ScBiSb2S3Te3 in Pm by sX-LDA (remark: doubtful: it includes the strain energy of another functional's geometry) → ΔH_mix relative to Bi2Sb2S3Te3 (Pm) and Sc2Sb2S3Te3 (Pm) -6.015 meV per atom